Si–H bond cleavage in SiH<sub>2</sub>(OH)-H by F⁻ in aqueous solution, 3 additional explicit water molecules, 1 M etchant, associative pathway, not the lowest path found | PBE0-D3(BJ)/SMD//B3LYP-D4 (remark: this method missed its lab check) | maximum Gibbs energy rise from the reactants or any minimum to a later transition state at 25 °C 77.2 kJ/mol
aqueous Si–N cleavage in a silicon nitride cluster model (ring SiF<sub>2</sub>NH(SiH<sub>2</sub>NH)<sub>3</sub>, site SiF<sub>2</sub>-NH, etching species HF<sub>2</sub>⁻), associative pathway, 3 additional explicit waters, etchant concentration 1 mol/L | LC-ωPBE-D3(BJ)/SMD//B3LYP-D4 (remark: this method missed its lab check; ωB97M-V's Si-N barriers are far below those from measured etch rates) | maximum Gibbs energy rise from the reactants or any minimum to a later transition state at 25 °C 37.2 kJ/mol | log10 of the pseudo-first-order Eyring rate constant per bond in s⁻¹ at 25 °C and 1 mol/L etchant 6.3
the aqueous cleavage of the Hf-O bond of HfF3-OHf(OH)3 (a cluster model of HfO2) by H2O2 (keeping its O-O bond), 3 further explicit waters, etchant at 1 mol/L, a path on which the metal first binds the new group | ωB97M-V/SMD//B3LYP-D4 (remark: this method missed its lab check; the metal has fewer neighbors than in many solids, so may react far more easily than its film; the metal may hold too few waters; ωB97M-V's barriers on metals are below measured ones; forms with a further bridge, which can be much lower, were left out) | maximum Gibbs energy rise from the reactants or any minimum to a later transition state at 25 °C 65.4 kJ/mol | log10 of the pseudo-first-order Eyring rate constant per bond in s⁻¹ at 25 °C and 1 mol/L etchant 1.3
Si-Sn bond oxidation in an aqueous medium with H<sub>2</sub>O<sub>2</sub> as the oxidizing agent (SiGeSn represented by a SiH<sub>2</sub>(OH)-SnH<sub>3</sub> cluster), alternative path (not the lowest found) via multi-step oxidation, 3 extra explicit waters, 1 M etchant | PBE0-D3(BJ)/SMD//B3LYP-D4 (remark: this method missed its lab check) | maximum Gibbs energy rise from the reactants or any minimum to a later transition state at 25 °C 73.6 kJ/mol